Computed values

crystal  space group  case  functional  remark  ΔE_sub [eV]
Bi2Sb2Ga2Te9  -  Sn dopant on a Sb site in a sheet, 1-in-4 replacement  DFT (LDA)  doubtful: it includes the strain energy of another functional's geometry  -0.05
RbKAu2S2  Amm2  P substituting for S (6-fold site), 1 in 8  MACE-MPA-0+D3(BJ) (machine-learned potential)  -  1.62
Zr3C2S  No. 194  Si dopant on a C site, 1-in-16 replacement  DFT-r2SCAN  -  2.52
K2CN2 (dipotassium cyanamide)  No. 12  Sr dopant on a K site, 1-in-14 replacement  PET-OMAD-S (machine-learned potential)  -  -1.35